DFT results

TaNb2Al (#123) by GGA-PBEsol => theoretical Eg 0.0 eV
RuZn2Pd (Cmmm) by r2SCAN+rVV10 => theoretical Eg 0.0 eV
D03 triiron silicide, -3.6% uniaxial strain along [110], other dimensions held by r²SCAN => theoretical Eg 0.0 eV [experiment: unstrained Fe3Si (Fm-3m): band gap 0 eV (metallic, no gap)]
gallium orthoniobate (#12) by r2SCAN+D3(BJ)-ATM => theoretical Eg 4.0 eV
InBiO4 (#13) by HSE => theoretical Eg 1.3 eV
Ti2Ru3P2 (#160) by DFT-LDA => theoretical Eg 0.3 eV
CsLiSnBr5Cl (#1) by HSE => theoretical Eg 3.3 eV
Y2Sc3In2N7 (#160), -4.5% biaxial strain in the (0001) plane by HSE => theoretical Eg 1.2 eV